Simulation summary

Q: What does PET-OMat-S+D3(BJ) (machine-learned potential) give for the (100) surface of Hg5Se2Te3 (space group C2) (10.3 Å film) (remark: doubtful: the cells may differ in a second way, such as a distortion that only some of them made, so their differences needn't come from the stated change)?
A: The surface energy γ is 0.36 J/m2.

Q: What does DFT (PBE) give for NiCu3 (space group No. 47) (remark: doubtful)?
A: The DOS near EF (about ±0.2 eV) is 0.522 states/eV per atom.

Task: estimate the PET-OMat-S (machine-learned potential) result for the (001) surface of TiPtSi (space group Pnma) (7.4 Å film).
Answer: surface energy γ 2.08 J/m2

Q: What does PBE0@PBE give for a nanosheet of WSSe (space group No. 160) (2-layer stack) (remark: doubtful)?
A: The ionization potential is 6.21 eV.

Task: estimate the PBE0@PBE result for a nanosheet of ordered Hf0.75Zr0.25Se0.25S1.75.
Answer: theoretical band gap 2.70 eV

Task: estimate the vdW-DF2 result for MoVS3Se (space group No. 156).
Answer: DOS near EF (about ±0.4 eV) 0.277 states/eV per atom, degree of spin polarisation around EF -32.51 % and maximum local spin moment 0.834 μ_B

Q: What does DFT-LDA give for neutral interstitial Cu (Cu_i) in ordered ZrSe0.5Te1.5 (space group No. 156) (24-atom host supercell)?
A: The DOS near EF (about ±0.4 eV) is 0.347 states/eV per atom.

Q: What does DFT-LDA give for the (10-10) surface of InAlS3 (space group P63/mmc) (13.5 Å film)?
A: The surface energy γ is 0.52 J/m2.